First-principles data

Formula; Symmetry; Functional; Highest polar longitudinal frequency [cm-1]; observed
CuScAs2O7; C2, monoclinic; r²SCAN; 987; -
yttrium iron aluminum sulfide Y3FeAlS7; P6_3, hexagonal; r2SCAN and HSE06; 501; -
PdGeS; Pca2_1, orthorhombic; r²SCAN; 354; -
KI; Pm-3m; r2SCAN and r2SCAN+rVV10; 132; KI (cubic, Fm-3m): zone-centre LO phonon 139 cm⁻¹
barium strontium oxide BaSrO2; R-3m, rhombohedral; r²SCAN; 439; -
strontium calcium tin oxide SrCaSn2O6; Pmn2_1, orthorhombic; r²SCAN; 741; -
Cu3NbTeSe3; R3m, rhombohedral; r²SCAN; 317; -
FeTe6O13; P-1, triclinic; r2SCAN+U and HSE06; 786; -
Al3Sn(BO3)4; R32, rhombohedral; r2SCAN and HSE06; 1422; -
CuNi2(PO4)2; P-1, triclinic; r2SCAN+U and HSE06; 1187; -
CuInGeSe4; I-4, tetragonal; r2SCAN and r2SCAN+rVV10; 282; -
chalcopyrite-type LiPN2; -; r²SCAN; 1181; -
beryllium monoxide; P4_2/mnm, tetragonal; r²SCAN; 1171; BeO (wurtzite (bromellite), P63mc): zone-centre LO phonon 1097 cm⁻¹ (E1)
Sr2InIrO6; C2/m; PBEsol+U; 697; -
ZnAs2; P21/c; r²SCAN; 271; -
alpha-platinic oxide; P6_3mc, hexagonal; r2SCAN and r2SCAN+rVV10; 651; -
FePSe; P21/c; r²SCAN; 440; -
titanium tin oxide TiSn2O6; P4_2/mnm, tetragonal; r²SCAN; 762; -
scandium gallium oxide Sc3GaO6; R-3, rhombohedral; r²SCAN; 726; -
Na3Gd(CO3)3; Ama2; r2SCAN and HSE06; 1607; -
MgGe(SO4)3; R3c, rhombohedral; r²SCAN; 1350; -
Sr3MgGeN4; Pnna, orthorhombic; r²SCAN; 665; -
SrDy2S4; Pnma; r²SCAN; 352; -
post-perovskite magnesium metagermanate; Cmcm, orthorhombic; r²SCAN; 783; -